Calculated properties

(11-20) NaBiS2 surface (#166), slab thickness = 4.0 Å by PBE+D3(BJ) (remark: doubtful: it includes the strain energy of another functional's geometry) => E_surf 0.5 J/m2
(010) FeNiB2 surface (#31), slab thickness = 15.3 Å by BLYP => E_surf 1.8 J/m2
ω-Zr (P6/mmm), (0001) surface, 14.5 Å film by rVV10 (remark: doubtful: it includes the strain energy of another functional's geometry) => E_surf 2.2 J/m2; vs measured: Zr (α (hcp), P63/mmc): mean surface energy = 1.9 J/m²
(100) CdZn4Se5 surface (#119), slab thickness = 8.2 Å by DFT (LDA) (remark: doubtful: it includes the strain energy of another functional's geometry) => E_surf 0.5 J/m2
(110) CsRbFCl surface (#99), slab thickness = 12.6 Å by DFT-r2SCAN (remark: doubtful: it includes the strain energy of another functional's geometry) => E_surf 0.1 J/m2
(11-20) Al2PSb surface (#160), slab thickness = 6.2 Å by MACE-MPA-0 (machine-learned potential) => E_surf 0.5 J/m2
(11-20) SnCSi6 surface (#160), slab thickness = 3.7 Å by DFT-PBEsol => E_surf 0.9 J/m2
InGaAlSb3 (P3m1), (11-20) surface, 8.9 Å film by PET-MAD-S 1.6 (machine-learned potential) => E_surf 0.5 J/m2
(010) Cd2HgS2Se surface (#8), slab thickness = 8.3 Å by DFT (LDA) => E_surf 0.4 J/m2
CdMnTe2 (P-3m1), (11-20) surface, 6.2 Å film by PET-OMat-S (machine-learned potential) => E_surf 0.3 J/m2
CuZn (R-3m), (10-10) surface, 5.3 Å film by MACE-MPA-0 (machine-learned potential) => E_surf 1.0 J/m2
InAlN2 (Pna21), (010) surface, 16.6 Å film by DFT-r2SCAN (remark: doubtful: it includes the strain energy of another functional's geometry) => E_surf 2.0 J/m2